Computed values

Within B2GP-PLYP-D3(BJ)//ωB97X-D3(BJ), gaseous SeMeBr (name: bromo(methyl)selenium) (remark: not checked against measurements; spin-contaminated) is found to have a vertical detachment energy of the anion of 2.93 eV.

one Ru atom on free-standing monolayer 1T-TiS2 with one S vacancy in the upper face was studied in rev-vdW-DF2 on r2SCAN+rVV10 geometries (remark: the same calculation in r2SCAN+rVV10 missed its lab check; a lower state that displaces an atom of the sheet isn't counted), where its binding energy at the most stable site, relative to the free atom (positive = bound) equals 5.58 eV and its energy of the lowest-energy site referenced to the adatom on the pristine sheet equals -0.16 eV.

An N atom (in a molecule with no bond to the surface; bonded to 2 C and Hf; one of 3 alike) of intact adsorbed HfCp(NMe2)3 on a-SiO2 with CH3 bonded to surface Si at 4.1 groups/nm² (surface coverage 0.69 nm⁻²) was studied in r2SCAN on r2SCAN+rVV10 geometries (remark: one small patch, and a learned potential made the glass), where its net Bader charge of the nitrogen atom in the ground state equals -1.29 e, its final-state Bader charge of N, including the core-hole charge equals -1.20 e, its change in adsorbate Bader electron population from the ground state to the core-hole state (overestimates electron transfer) equals 0.05 and its spread of the N 1s initial-state shifts across like atoms (highest minus lowest) equals 0.08 eV.

Within harmonic transition-state theory on optB88-vdW//rev-vdW-DF2, CH3CH2CHCH2(a) → CH3CHCHCH2(a) + H(a) on the Ru(0001) facet (remark: the same calculation in rev-vdW-DF2 missed its lab check on barriers) is found to have a 200 °C forward rate constant, log10(k/s⁻¹) of 9.7, a 300 °C forward rate constant, log10(k/s⁻¹) of 10.3, a 400 °C forward rate constant, log10(k/s⁻¹) of 10.8, a log10 of the reverse reaction rate per site in s⁻¹ at unit coverages and 300 °C of 6.3 and a log10 of the reactive sticking coefficient at 300 °C of 0.0.

Within binary-encounter-Bethe (BEB) theory on Hartree-Fock orbitals with an ωB97M-V threshold, gaseous toluene (remark: not checked against measurements) is found to have a σ_ion (total, electron impact, 70 eV) of 15.4 Å², a σ_ion (total, electron impact, 100 eV) of 15.0 Å², a σ_ion (total, electron impact, 200 eV) of 11.8 Å², a σ_ion (total, electron impact, 500 eV) of 6.93 Å² and a σ_ion (total, electron impact, 1000 eV) of 4.19 Å².

Within PBE0-D3(BJ)//ωB97X-D3(BJ), the RhH(PF3)2···SiH3SiH2Cl product complex formed by gas-phase ligand exchange between RhCl(PF3)2 and Si2H6 (spin-zero state) (remark: not checked against measurements) is found to have a relative enthalpy ΔH at 298 K (isolated reactants taken as zero) of -154.8 kJ/mol.

the gas-phase ion-pair formation e⁻ + Ni(CO)(N2) → Ni(CO)⁻ + N2⁺ + e⁻ was studied in CCSD(T)//ωB97X-D3(BJ) (remark: not checked against measurements; some of this molecule's thresholds have a large triples correction), where its thermodynamic threshold energy at 0 K equals 16.02 eV.

Within LAK on r2SCAN geometries, an O atom (bonded to 1 In, 2 Ga and 1 Zn; to 1 In, 1 Ga and 1 Zn without the defect; 2.71 Å from the defect) at an O vacancy holding two H (charge 0; as two H on metals; the missing O was bonded to 1 In, 1 Ga and 2 Zn; nearest metals Ga at 1.9 Å, Zn at 2.1 Å, Zn at 3.1 Å, In at 3.3 Å and In at 3.4 Å) in a-InGaZnO4 obtained at a quenching rate of 270 K ps⁻¹ (remark: such values missed their lab check; a learned potential made the glass; includes a lasting rearrangement of the glass) is found to have an oxygen-17 quadrupolar coupling C_Q of 2.93 MHz.

Silicon-site hafnium in α-trisilicon tetranitride [P31c, #159] (Wyckoff position 6c, coordinated by 4 N at an average distance of 1.74 Å) was studied in r2SCAN meta-GGA, where its Bader charge on Hf for defect charge state q = 0 equals 2.42 e, its Bader charge on Hf for defect charge state q = -1 equals 2.14 e, its Bader charge on Hf for defect charge state q = -2 equals 2.18 e, its Bader charge on Hf for defect charge state q = -3 equals 1.91 e and its Bader charge on Hf for defect charge state q = -4 equals 2.10 e.

Within rev-vdW-DF2 with HSE06 band edges, a substitutional bismuth atom in diamond-cubic germanium (μi = μi(pure element) for every species) (remark: an unsure finite-size correction; not checked against measurements) is found to have a midgap formation energy of 1.39 eV and a favoured charge state with the Fermi energy at the middle of the band gap of 1 e.

An oxygen vacancy neighboring an indium vacancy in bixbyite indium sesquioxide (S = 1/2 center of charge 0 and roughly C1 symmetry, on the In site coordinated by 6 O at 2.19 Å on average) was studied in PBEsol on HSE06 geometries (remark: this charge is never the stable one), where its integrated spin density summed over all In sites equals -0.02 electrons and its integrated spin density summed over all O sites equals 1.02 electrons.

Within r2SCAN+rVV10//rev-vdW-DF2, Ti(CH3CH(CH3)OH)(NH)* on N–Ti-terminated TiN(100) (remark: the same calculation in rev-vdW-DF2 missed its lab check) is found to have a formation energy referenced to solid Ti and gas-phase CH4, H2O, NH3 and H2 of 1.39 eV.

Within ωB97X-D3(BJ), the GaHF2···SiH3SiH2F product complex formed by gas-phase ligand exchange between GaF3 and Si2H6 (spin-zero state) is found to have a r_Si–F (bond formed during the reaction) of 1.68 angstrom and a Si-F Mayer bond order (bond formed by the reaction) of 0.82.

Within harmonic transition-state theory on rev-vdW-DF2, the reaction CH3C(C)CH3* → CH3C(C)CH2* + H* on Si-terminated TaSi2(10-12) (remark: this method missed its lab check on barriers; the surface itself rearranges) is found to have a log10 of the reverse reaction rate per site in s⁻¹ at unit coverages and 300 °C of 4.8.

B migration by the interstitial mechanism in monoclinic HfO2 [P21/c] (path: the lowest for long-range travel along one line, charge +3) was studied in r2SCAN meta-GGA (remark: a rival form or path lies close; not checked against measurements), where its volume of migration, defined as +∂Em/∂p equals -6.5 Å^3, its rate of change of the diffusion barrier with equibiaxial tensile strain in the (001) plane equals -102 meV/% and its strain coefficient of the migration energy under uniaxial tension along [100] equals 45 meV/%.

the reaction CH3CHCH2* → CH3CHCH* + H* on Al-terminated RuAl(100) was studied in rev-vdW-DF2 (remark: not checked against measurements), where its reaction energy with each species adsorbed separately equals 0.48 eV.

Within r2SCAN+rVV10 with HSE06 band edges, tungsten-site germanium in 2H-tungsten(IV) selenide [P6_3/mmc, #194] (remark: a lower state may be missing) is found to have a highest stable charge state of 1 e.

Ir(hfac)(CO) adsorbed on Ir(111) (hfac: hexafluoroacetylacetonate) was studied in rev-vdW-DF2, where its nearest-neighbor distance from adsorbate Ir to surface Ir equals 2.60 angstrom, its shortest O-Ir distance (adsorbate O, surface Ir) equals 2.07 angstrom, its shortest C-Ir distance (adsorbate C, surface Ir) equals 2.17 angstrom, its intra-adsorbate Ir–C bond length equals 1.82 angstrom, its r_max(C–O), adsorbate-internal bonds equals 1.43 angstrom and its r_max(Ir–O), adsorbate-internal bonds equals 2.14 angstrom.

Within DD-r2SCAN, O on N's site next to a vacancy of B in BN [F-43m] (in its lowest form at each charge) (remark: not checked against measurements) is found to have a relaxation volume in charge state 0 of 0.6 Å^3, a slope of the defect formation energy versus biaxial strain in the (001) plane (tensile positive) for charge state 0 of -22 meV/%, a strain sensitivity of the defect formation energy under [110] uniaxial tensile stress, signed minimum over orientations (q = 0) of -41 meV/% and a maximum ∂E_form/∂ε over orientations, uniaxial tension along [110] with lateral relaxation, charge state 0 of 19 meV/%.

The reaction HCl(g) → Cl(surface) + 1/2 H2(g) on Mo(110) surface carrying 4.8 adsorbed chlorine atoms per nm², with no termination before adsorption (0.84 nm² supercell) was studied in r2SCAN+rVV10 (remark: this method missed its lab check), where its avg. reaction energy, zero to current coverage equals -2.31 eV.

An O atom (of a hydroxyl; neighbours Zn at 1.99 Å (which has 5 O), Ga at 2.07 Å (5 O), In at 2.24 Å (6 O); H at 1.025 Å; 1.03 Å from the defect) at interstitial H (charge +1; as a hydroxyl; nearest metals Zn at 2.3 Å, In at 2.6 Å, Ga at 2.7 Å, In at 2.7 Å and In at 2.9 Å) in a-InGaZnO (In:Ga:Zn = 4:1:1) (1 eV line broadening, absolute energy scale set by the measured peak of ZnO) was studied in r2SCAN with half a core hole (remark: not checked against measurements; a learned potential made the glass; includes a lasting rearrangement of the glass), where its cross section at the 1st of 3 maxima in the O K-edge NEXAFS spectrum equals 0.62 Mb, its maximum cross-section σ_max of O K-edge absorption peak 2 of 3 equals 0.65 Mb and its O K-edge absorption cross section at the 3rd of 3 peaks equals 1.94 Mb.

An H atom (of a hydroxyl; nearest O at 1.002 and 1.61 Å; its O has In at 2.14 Å (which has 5 O), In at 2.21 Å (5 O), In at 2.54 Å (6 O)) at interstitial H (charge -1; as a hydroxyl; nearest metals In at 2.4 Å, In at 2.5 Å, In at 2.6 Å, Ga at 2.9 Å and In at 2.9 Å) in a-InGaO (In:Ga = 3:1) was studied in HSE06 on r2SCAN geometries (remark: such values missed their lab check, which had only other elements; a learned potential made the glass; it may ionize in a larger cell; metals trap two of the electrons, and in HSE06 such forms are almost never as stable as charge +1), where its ²H quadrupole coupling constant C_Q equals 0.184 MHz and its EFG asymmetry parameter η equals 0.10.

Within DFT (PBEsol), wurtzite-phase GaN in which arsenic occupies 2.08% of the anion positions (fully relaxed Ga48N47As supercell) (remark: not checked against measurements) is found to have a lattice parameter a of 3.199 angstrom and a unit-cell dimension along the c axis of 5.214 angstrom.

a rutile-based superlattice of TiO2 and GeO2 layered parallel to the (110) plane (3 and 1 cation planes in turn, stress-free, space group Pmmm) was studied in DFT (PBEsol) (remark: not checked against measurements), where its lowest Γ-point optical phonon frequency (48-atom cell, no LO-TO splitting) equals 40 cm-1 and its frequency of the hardest optical Γ mode in the 48-atom cell with no LO-TO correction equals 806 cm-1.